{"compound": "antimony(III) selenide (Sb2Se3)", "system": "nanosheet, biaxial in-plane strain ε = +2%", "method": "PBEsol+D3", "EA [eV]": 4.52}
{"compound": "As2Se3", "system": "sheet", "method": "DFT-PBEsol", "EA [eV]": 4.61}
{"compound": "GaIn3Te4", "system": "nanosheet, biaxial in-plane strain ε = +3%", "method": "hybrid DFT (HSE06)", "EA [eV]": 4.26}
{"compound": "MoTe4W", "system": "nanosheet", "method": "HSE06@PBE", "EA [eV]": 3.20}
{"compound": "AsPSi2", "system": "nanosheet", "method": "AM05", "EA [eV]": 3.67}
{"compound": "WS2", "system": "sheet", "method": "hybrid DFT (HSE06)", "EA [eV]": 3.58}
{"compound": "GaS", "system": "sheet", "method": "DFT-PBEsol", "EA [eV]": 3.77}
{"compound": "SeTeW", "system": "nanosheet", "method": "DFT-PBE", "remark": "doubtful", "EA [eV]": 4.06}
{"compound": "CoNiO4", "system": "nanosheet, uniaxial ε = +2% along the shortest lattice translation", "method": "DFT (r2SCAN)", "EA [eV]": 7.97}
{"compound": "GeSSe", "system": "nanosheet, biaxial in-plane strain ε = +3%", "method": "DFT (LDA)", "remark": "doubtful", "EA [eV]": 6.13}
{"compound": "BNO2", "system": "nanosheet, uniaxially strained in-plane by +1%, normal to a shortest lattice vector", "method": "DFT-PBEsol", "remark": "doubtful", "EA [eV]": 7.21}
{"compound": "SSe3W2", "system": "nanosheet, in-plane uniaxial ε = +3%, ⊥ shortest lattice translation, other dimensions kept constant", "method": "SCAN", "remark": "doubtful", "EA [eV]": 3.87}